low-density non-crystalline InGaZnO4 (mass density 5.24 g/cm³), O atom (bonded to 1 In, 1 Ga and 1 Zn; 3.06 Å from the defect) at an O vacancy holding one H (charge -1; as H on metal; the missing O was bonded to 2 Ga and 2 Zn; nearest metals Ga at 1.8 Å, Zn at 2.5 Å, Ga at 2.9 Å, In at 3.3 Å and Zn at 3.5 Å) by DFT-r2SCAN (remark: not checked against measurements; a learned potential made the glass; it may ionize in a larger cell; metals trap two of the electrons, and in HSE06 such forms are almost never as stable as charge +1; includes a lasting rearrangement of the glass; without the cell's charged background, about 0.2 eV higher per unit of positive charge; with the core hole its sign may differ) => initial-state oxygen 1s core-electron binding energy minus its mean value in the film without defects 0.19 eV, O 1s binding energy shift in the initial-state approximation, relative to the same atom without the defect -0.06 eV
a-InGaZnO (In:Ga:Zn = 1:3:6), O atom (bonded to 2 Ga and 2 Zn; 3.08 Å from the defect) at an O vacancy (charge 0; the missing O was bonded to 1 In, 1 Ga and 1 Zn; nearest metals Ga at 1.7 Å, In at 1.8 Å, Zn at 2.5 Å, Zn at 3.3 Å and Zn at 3.5 Å) by DFT-r2SCAN (remark: not checked against measurements; a learned potential made the glass; with the core hole its sign may differ) => initial-state oxygen 1s core-electron binding energy minus its mean value in the film without defects 0.29 eV, O 1s binding energy shift in the initial-state approximation, relative to the same atom without the defect -0.17 eV
amorphous In-Zn oxide (In:Zn = 1:3), O atom (bonded to 2 In and 2 Zn; 3.80 Å from the defect) at an O vacancy holding two H (charge +2; as one H on metal and a hydroxyl; the missing O was bonded to 1 In and 3 Zn; nearest metals Zn at 2.0 Å, Zn at 2.3 Å, Zn at 2.4 Å, In at 2.4 Å and Zn at 3.2 Å) by DFT-r2SCAN (remark: not checked against measurements; a learned potential made the glass; without the cell's charged background, about 0.2 eV higher per unit of positive charge; with the core hole its sign may differ) => initial-state oxygen 1s core-electron binding energy minus its mean value in the film without defects 0.07 eV, O 1s binding energy shift in the initial-state approximation, relative to the same atom without the defect 0.09 eV
amorphous In-Ga-Zn oxide (In:Ga:Zn = 1:1:4), O atom (of a hydroxyl; neighbours Zn at 1.98 Å (which has 5 O), Zn at 1.99 Å (4 O); H at 0.973 Å; 0.97 Å from the defect) at interstitial H (charge -1; as a hydroxyl; nearest metals Zn at 2.2 Å, Zn at 2.4 Å, Zn at 2.4 Å, Ga at 2.6 Å and In at 2.9 Å) by DFT-r2SCAN (remark: not checked against measurements; a learned potential made the glass; it may ionize in a larger cell; metals trap two of the electrons, and in HSE06 such forms are almost never as stable as charge +1; without the cell's charged background, about 0.2 eV higher per unit of positive charge; with the core hole its sign may differ) => initial-state oxygen 1s core-electron binding energy minus its mean value in the film without defects 0.43 eV, O 1s binding energy shift in the initial-state approximation, relative to the same atom without the defect 0.14 eV
a-InGaZnO (In:Ga:Zn = 1:1:2), O atom (bonded to 1 In, 1 Ga and 1 Zn; 2.99 Å from the defect) at interstitial H (charge +1; as a hydroxyl; nearest metals Zn at 2.5 Å, Zn at 2.6 Å, Zn at 2.6 Å, Zn at 2.9 Å and Zn at 3.0 Å) by DFT-r2SCAN (remark: not checked against measurements; a learned potential made the glass; includes a lasting rearrangement of the glass; without the cell's charged background, about 0.2 eV higher per unit of positive charge; with the core hole its sign may differ) => initial-state oxygen 1s core-electron binding energy minus its mean value in the film without defects 0.06 eV, O 1s binding energy shift in the initial-state approximation, relative to the same atom without the defect 0.02 eV
amorphous GaZnO_x (Ga/Zn = 1/1), O atom (bonded to 2 Ga and 2 Zn; 3.84 Å from the defect) at interstitial H (charge +1; as a hydroxyl; nearest metals Ga at 2.2 Å, Zn at 2.4 Å, Zn at 2.5 Å, Zn at 2.6 Å and Ga at 2.7 Å) by DFT-r2SCAN (remark: not checked against measurements; a learned potential made the glass; without the cell's charged background, about 0.2 eV higher per unit of positive charge; with the core hole its sign may differ) => initial-state oxygen 1s core-electron binding energy minus its mean value in the film without defects 1.00 eV, O 1s binding energy shift in the initial-state approximation, relative to the same atom without the defect 0.30 eV
a-InGaZnO (In:Ga:Zn = 4:2:3), O atom (neighbours Ga at 1.82 Å (which has 4 O), In at 2.06 Å (5 O), Zn at 2.11 Å (5 O)), defect-free, melt-quenched sample 6 by DFT-r2SCAN (remark: not checked against measurements; a learned potential made the glass) => initial-state oxygen 1s core-electron binding energy minus its mean value in the film without defects -0.46 eV
amorphous In-Ga-Zn oxide (In:Ga:Zn = 5:1:3), O atom (bonded to 4 In; 3.26 Å from the defect) at an O vacancy (charge +2; the missing O was bonded to 2 In, 1 Ga and 1 Zn; nearest metals In at 2.3 Å, In at 2.3 Å, Zn at 2.5 Å, Ga at 2.9 Å and In at 3.3 Å) by DFT-r2SCAN (remark: not checked against measurements; a learned potential made the glass; the structure isn't a minimum in HSE06; includes a lasting rearrangement of the glass; without the cell's charged background, about 0.2 eV higher per unit of positive charge; with the core hole its sign may differ) => initial-state oxygen 1s core-electron binding energy minus its mean value in the film without defects -0.10 eV, O 1s binding energy shift in the initial-state approximation, relative to the same atom without the defect 0.13 eV
a-InGaZnO (In:Ga:Zn = 3:2:1), O atom (bonded to 3 In and 1 Zn; 3.94 Å from the defect) at an O vacancy holding one H (charge +1; as H on metal; the missing O was bonded to 2 In and 2 Ga; nearest metals Ga at 2.1 Å, In at 2.2 Å, In at 2.2 Å, Ga at 2.4 Å and In at 3.5 Å) by DFT-r2SCAN (remark: not checked against measurements; a learned potential made the glass; without the cell's charged background, about 0.2 eV higher per unit of positive charge; with the core hole its sign may differ) => initial-state oxygen 1s core-electron binding energy minus its mean value in the film without defects 0.73 eV, O 1s binding energy shift in the initial-state approximation, relative to the same atom without the defect -0.01 eV
amorphous In-Ga-Zn oxide (In:Ga:Zn = 10:1:1), O atom (bonded to 4 In; 3.46 Å from the defect) at interstitial H (charge +1; as a hydroxyl; nearest metals Zn at 2.2 Å, In at 2.6 Å, In at 2.7 Å, In at 2.8 Å and In at 2.9 Å) by DFT-r2SCAN (remark: not checked against measurements; a learned potential made the glass; without the cell's charged background, about 0.2 eV higher per unit of positive charge; with the core hole its sign may differ) => initial-state oxygen 1s core-electron binding energy minus its mean value in the film without defects 0.06 eV, O 1s binding energy shift in the initial-state approximation, relative to the same atom without the defect 0.02 eV
amorphous In-Ga-Zn oxide (In:Ga:Zn = 5:1:6), O atom (bonded to 2 In and 2 Zn; 2.84 Å from the defect) at an O vacancy holding two H (charge +2; as one H on metal and a hydroxyl; the missing O was bonded to 3 In; nearest metals In at 2.0 Å, In at 2.3 Å, In at 2.6 Å, In at 2.9 Å and In at 3.3 Å) by DFT-r2SCAN (remark: not checked against measurements; a learned potential made the glass; without the cell's charged background, about 0.2 eV higher per unit of positive charge; with the core hole its sign may differ) => initial-state oxygen 1s core-electron binding energy minus its mean value in the film without defects 0.05 eV, O 1s binding energy shift in the initial-state approximation, relative to the same atom without the defect 0.04 eV
amorphous InGaO_x (In/Ga = 3/1), O atom (bonded to 3 In; 3.82 Å from the defect) at an O vacancy holding two H (charge +2; as one H on metal and a hydroxyl; the missing O was bonded to 2 In and 2 Ga; nearest metals Ga at 2.0 Å, In at 2.2 Å, Ga at 2.2 Å, In at 2.7 Å and Ga at 3.4 Å) by DFT-r2SCAN (remark: not checked against measurements; a learned potential made the glass; without the cell's charged background, about 0.2 eV higher per unit of positive charge; with the core hole its sign may differ) => initial-state oxygen 1s core-electron binding energy minus its mean value in the film without defects 0.02 eV, O 1s binding energy shift in the initial-state approximation, relative to the same atom without the defect 0.10 eV
a-InGaZnO (In:Ga:Zn = 1:4:1), O atom (bonded to 1 In and 3 Ga; 2.97 Å from the defect) at an O vacancy holding one H (charge +1; as H on metal; the missing O was bonded to 1 In and 2 Ga; nearest metals Ga at 1.9 Å, In at 2.5 Å, Ga at 2.9 Å, Ga at 2.9 Å and Ga at 3.3 Å) by DFT-r2SCAN (remark: not checked against measurements; a learned potential made the glass; without the cell's charged background, about 0.2 eV higher per unit of positive charge; with the core hole its sign may differ) => initial-state oxygen 1s core-electron binding energy minus its mean value in the film without defects 0.06 eV, O 1s binding energy shift in the initial-state approximation, relative to the same atom without the defect -0.09 eV
a-InGaZnO (In:Ga:Zn = 2:1:1), O atom (bonded to 2 In, 1 Ga and 1 Zn; 2.95 Å from the defect) at interstitial H (charge -1; as H on metal; nearest metals Ga at 1.6 Å, Zn at 2.4 Å, In at 2.7 Å, In at 3.3 Å and In at 3.3 Å) by DFT-r2SCAN (remark: not checked against measurements; a learned potential made the glass; usually not the lowest form at this charge; without the cell's charged background, about 0.2 eV higher per unit of positive charge; with the core hole its sign may differ) => initial-state oxygen 1s core-electron binding energy minus its mean value in the film without defects 0.10 eV, O 1s binding energy shift in the initial-state approximation, relative to the same atom without the defect -0.11 eV
amorphous InGaO_x (In/Ga = 1/5), O atom (bonded to 3 Ga; 3.26 Å from the defect) at interstitial H (charge -1; as a hydroxyl; nearest metals Ga at 2.5 Å, Ga at 2.5 Å, Ga at 2.7 Å, Ga at 3.0 Å and Ga at 3.1 Å) by DFT-r2SCAN (remark: not checked against measurements; a learned potential made the glass; metals trap two of the electrons, and in HSE06 such forms are almost never as stable as charge +1; includes a lasting rearrangement of the glass; without the cell's charged background, about 0.2 eV higher per unit of positive charge; with the core hole its sign may differ) => initial-state oxygen 1s core-electron binding energy minus its mean value in the film without defects 0.09 eV, O 1s binding energy shift in the initial-state approximation, relative to the same atom without the defect -0.10 eV
a-InGaZnO (In:Ga:Zn = 1:3:2), O atom (bonded to 1 Ga and 3 Zn; 3.56 Å from the defect) at an O vacancy (charge +2; the missing O was bonded to 2 In and 2 Zn; nearest metals In at 2.0 Å, In at 2.2 Å, Zn at 2.7 Å, Zn at 3.2 Å and Zn at 3.7 Å) by DFT-r2SCAN (remark: not checked against measurements; a learned potential made the glass; without the cell's charged background, about 0.2 eV higher per unit of positive charge; with the core hole its sign may differ) => initial-state oxygen 1s core-electron binding energy minus its mean value in the film without defects 0.55 eV, O 1s binding energy shift in the initial-state approximation, relative to the same atom without the defect -0.01 eV
a-InGaZnO (In:Ga:Zn = 1:2:1), O atom (bonded to 2 Ga and 1 Zn; 3.83 Å from the defect) at an O vacancy holding one H (charge -1; as H on metal; the missing O was bonded to 1 In, 1 Ga and 1 Zn; nearest metals In at 2.0 Å, Zn at 2.1 Å, Ga at 2.6 Å, Ga at 3.2 Å and Zn at 3.5 Å) by DFT-r2SCAN (remark: not checked against measurements; a learned potential made the glass; metals trap two of the electrons, and in HSE06 such forms are almost never as stable as charge +1; includes a lasting rearrangement of the glass; without the cell's charged background, about 0.2 eV higher per unit of positive charge; with the core hole its sign may differ) => initial-state oxygen 1s core-electron binding energy minus its mean value in the film without defects 0.36 eV, O 1s binding energy shift in the initial-state approximation, relative to the same atom without the defect 0.13 eV